F-43m TiNiSn(110) with a Pm-3m FeRh(110) overlayer; r2SCAN+rVV10 (remark: this method failed a lab check: work of separation); work per unit area to separate the interface into two free surfaces 4.09 J m⁻²
F-43m TaRuSb(110) with an I4/mmm WSi₂(101) overlayer; r2SCAN+rVV10 (remark: this method failed a lab check: work of separation); work per unit area to separate the interface into two free surfaces 3.28 J m⁻²
Pmmn TaNi3(100) on Pnma SrCaSi(100); r2SCAN+rVV10 (remark: this method failed a lab check: work of separation); work per unit area to separate the interface into two free surfaces 1.73 J m⁻²
C2/m SrBi2O4(100) on R32 Ga7Te10(01-12); r2SCAN+rVV10; work per unit area to separate the interface into two free surfaces 0.39 J m⁻²; shortest interatomic distance across the interface 1.79 Å; interfacial dipole -1.26 eV